First-principles data

When orthorhombic tetrafluoroammonium tetrafluoroborate [Pbcm] is calculated with HSE06, the theoretical Eg^dir is 7.12 eV and the theoretical band gap including spin-orbit coupling is 7.07 eV.